At the r²SCAN level, cobalt on Si sites in the tetragonal WSi2(110) / Ti-terminated TiN(111) coincidence interface (solute coverage 1 atom per 0.71 nm², 4:9 coincidence cell, 0.2° rotation, TiN strained 1.2% and 0.4%) (remark: this method missed its lab check; an idealized interface, with no sites tried inside the TiN; may not be fully relaxed; the conductor would break within itself first) shows a solute-induced change in the work of separation per solute atom in the Rice-Wang model, solute on the TiN side after fracture (negative = embrittling) of 1.06 eV and a change in work of separation per unit area, solute on the TiN fracture surface of 0.24 J m⁻². According to r²SCAN, Pd solute at the Σ9 (111)/(-1-15)[1-10] asymmetric tilt GB in fcc Cu (one solute per 1.00 nm² of boundary area) (remark: only its sign was checked against measurements) has a Rice-Wang change in work of separation per solute atom, solute left in its as-cleaved position (negative if embrittling) of 0.06 eV and a work of separation with solute minus that without, per area (solute not moved to another surface site after cleavage) of 0.01 J m⁻².